GeSiO4 in Pmmm, B substituting for Ge (site 2 of 2), 1 in 6 / HSE06 hybrid DFT / calculated largest E_g near the Fermi energy 4.335 eV / calculated ε(lowest unoccupied) − ε(highest occupied) 0.275 eV / total spin moment m_s of the cell 0.998 Bohr magnetons / maximum spin magnetic moment on a single atom 0.249 Bohr magnetons